Calculated properties

We ran r2SCAN on TiSiC2 (P-4m2, no. 115) (+2% uniaxial strain along [001], other dimensions held) and found that its avg. NN distance r_NN is 1.959 Å, its min. C–1NN distance is 1.915 Å and its longest center-to-vertex distance in the C coordination polyhedron is 2.054 Å. When ordered Hg0.25Cd0.75Se (P-43m, no. 215) (on the lattice of HgZn3Se4) is calculated with HSE06, the avg. NN distance r_NN is 2.517 Å and the average nearest-neighbor distance at the 4-coordinate Cd site is 2.514 Å. We ran HSE06 on Ba2CuAgCd2S5 (Cm, no. 8) (+2.25% biaxial strain in the (001) plane, other dimensions held) and found that its avg. NN distance r_NN is 2.614 Å, its min. Cu–1NN distance is 2.321 Å and its longest center-to-vertex distance in the Cu coordination polyhedron is 2.359 Å. When BaWF6 (R-3m, no. 166) (on the lattice of BaPbF6) is calculated with r2SCAN, the avg. NN distance r_NN is 2.050 Å and the average nearest-neighbor distance at the 6-coordinate W site is 1.956 Å. When CuInSn (P2/m, no. 10) (on the lattice of AgInSn) is calculated with PBEsol, the avg. NN distance r_NN is 2.848 Å and the average nearest-neighbor distance at the 11-coordinate Cu site is 2.933 Å. We ran r2SCAN on MgSc3O (Pm-3m, no. 221) (+1.5% shear strain between [110] and [001]) and found that its avg. NN distance r_NN is 2.422 Å, its min. Sc–1NN distance is 2.240 Å and its longest center-to-vertex distance in the Sc coordination polyhedron is 2.240 Å. We ran r2SCAN on Sr2CdO3 (Immm) (on the lattice of Ca2CdO3) and found that its avg. NN distance r_NN is 2.182 Å and its average distance from the Sr site to the atoms in its nearest-neighbour shell is 2.334 Å. When TeSe2 (C2/m) (+2% uniaxial strain along [001], other dimensions held) is calculated with r2SCAN+D3(BJ), the avg. NN distance r_NN is 2.552 Å, the min. Se–1NN distance is 2.401 Å and the longest center-to-vertex distance in the Se coordination polyhedron is 2.401 Å. We ran r2SCAN on MgHg4Se4Te (I-4m2) (+3.6% biaxial strain in the (001) plane, other dimensions held) and found that its avg. NN distance r_NN is 2.737 Å, its min. Se–1NN distance is 2.661 Å and its longest center-to-vertex distance in the Se coordination polyhedron is 2.757 Å. We ran r2SCAN on Zr3N4 (C2/m) (remark: doubtful: two programs disagree under PBEsol) and found that its avg. NN distance r_NN is 2.172 Å, its lattice constant a is 10.70 Å, its c-axis length is 5.704 Å and its average nearest-neighbor distance at the 6-coordinate Zr site is 2.234 Å. We ran r2SCAN on Cs2AuI (Cmcm, no. 63) (remark: doubtful) and found that its avg. NN distance r_NN is 3.592 Å and its c-axis length is 5.367 Å. We ran r2SCAN on Mo3TiC2Sn2 (P3m1, no. 156) (on the lattice of Nb3TiC2Sn2) and found that its avg. NN distance r_NN is 2.359 Å and its average nearest-neighbor distance at the 3-coordinate Mo site is 2.157 Å. We ran r2SCAN on TaSi (I41/amd) (on the lattice of TaAl) and found that its avg. NN distance r_NN is 2.779 Å and its average nearest-neighbor distance at the 12-coordinate Si site is 2.871 Å. We ran r2SCAN on W3MoAl2C2 (P3m1, no. 156) (on the lattice of Nb3MoAl2C2) and found that its avg. NN distance r_NN is 2.326 Å and its average nearest-neighbor distance at the 3-coordinate W site is 2.146 Å. We ran r2SCAN on W3Rh (Immm, no. 71) (on the lattice of W3Ag) and found that its avg. NN distance r_NN is 2.699 Å and its average nearest-neighbor distance at the 14-coordinate Rh site is 2.947 Å. When Cd2HgZnTe4 (P3m1, no. 156) (+6.75% shear strain between [0001] and [11-20]) is calculated with HSE06, the avg. NN distance r_NN is 2.768 Å, the min. Cd–1NN distance is 2.809 Å and the longest center-to-vertex distance in the Cd coordination polyhedron is 2.849 Å. We ran r2SCAN+D3(BJ) on HfTeH2 (R-3m) (on the lattice of HfSeH2) and found that its avg. NN distance r_NN is 2.209 Å and its average nearest-neighbor distance at the 7-coordinate Te site is 2.867 Å. We ran r2SCAN on Au4ZnGe2 (P4/mmm, no. 123) (on the lattice of Rh4ZnGe2) and found that its avg. NN distance r_NN is 2.513 Å and its average nearest-neighbor distance at the 12-coordinate Au site is 2.737 Å. When TiAs (titanium arsenide) (P-6m2, no. 187) (-3% biaxial strain in the (0001) plane, other dimensions held) is calculated with r2SCAN, the avg. NN distance r_NN is 2.570 Å, the min. As–1NN distance is 2.570 Å and the longest center-to-vertex distance in the As coordination polyhedron is 2.570 Å. When alpha′-Ag3In (+1.8% shear strain between [110] and [001]) is calculated with r2SCAN, the avg. NN distance r_NN is 2.943 Å, the min. Ag–1NN distance is 2.943 Å and the longest center-to-vertex distance in the Ag coordination polyhedron is 2.980 Å. When hexagonal Mn3Ge (P6_3/mmc, no. 194) (+2.4% biaxial strain in the (11-20) plane, other dimensions held) is calculated with r2SCAN, the avg. NN distance r_NN is 2.718 Å, the min. Ge–1NN distance is 2.726 Å and the longest center-to-vertex distance in the Ge coordination polyhedron is 2.782 Å. When Cu2InScO4 (P2/m) (on the lattice of Cu2InAlO4) is calculated with r2SCAN, the avg. NN distance r_NN is 1.851 Å and the average nearest-neighbor distance at the 6-coordinate Sc site is 2.051 Å. When ordered Si0.5Ge0.5 (Amm2, no. 38) (on the lattice of SiSn) is calculated with PBEsol, the avg. NN distance r_NN is 2.582 Å and the average nearest-neighbor distance at the 4-coordinate Ge site is 2.607 Å. We ran r2SCAN on CsAgS (P-6m2, no. 187) (on the lattice of RbAgS) and found that its avg. NN distance r_NN is 2.857 Å and its average nearest-neighbor distance at the 12-coordinate Cs site is 3.522 Å.